Simulation summary

FeN₂F₂ [C2/m, No. 12]; r2SCAN+rVV10; energy of formation: -1.36 eV/atom
La₂AgZn₄Ga₃ [P4̄m2, No. 115]; r2SCAN meta-GGA; energy of formation: -0.50 eV/atom
Sr3PbBr8 [C222]; r2SCAN+rVV10; energy of formation: -2.00 eV/atom
Na₂PdBr₅ [Cmcm, No. 63]; r2SCAN+rVV10; energy of formation: -1.02 eV/atom
CdFe₂PaO₆ [P1, No. 1]; r2SCAN+U; energy of formation: -2.32 eV/atom
TlPbTeI [R3m, No. 160]; r2SCAN+rVV10; energy of formation: -0.56 eV/atom
Sr₂ScGaO₅ [Ima2, No. 46]; r2SCAN meta-GGA; energy of formation: -3.08 eV/atom
Li₄Ni₃Fe₃Sn₂O₁₆ [Cm, No. 8]; r2SCAN+U; energy of formation: -1.61 eV/atom
La₃Pt₄Zn₂ [C2/m, No. 12]; r2SCAN meta-GGA; energy of formation: -1.05 eV/atom
BaGa₂SiO₆ [C2/c, No. 15]; r2SCAN meta-GGA; energy of formation: -2.60 eV/atom
Ra₃In₂O₅Cl₂ [I4/mmm, No. 139]; r2SCAN meta-GGA; energy of formation: -2.44 eV/atom
K₃Ga₂(PO₄)₃ [Pna2₁, No. 33]; r2SCAN meta-GGA; energy of formation: -2.40 eV/atom